Q: What does PBEsol give for Lu2MoO6 (I-42m)?
A: The volume is 13 Å³/atom.